According to DFT (PBEsol), the (001) surface of WPt2 [Cmcm] (6.8 Å film) has a calculated band gap of 0.00 eV. At the MACE-MPA-0 (machine-learned potential) level, a neutral platinum vacancy in rhombohedral YPt2Al [R-3m] (32-atom cell, from the pure elements) shows a defect formation energy of 1.51 eV.